{"compound": "Ta3VN3", "space_group": "Fmm2, orthorhombic", "method": "PET-OMat-S (machine-learned potential)", "ΔH_mix relative to V4N3 (I4/mmm) and Ta4N3 (I4/mmm) [meV per atom]": -12.31}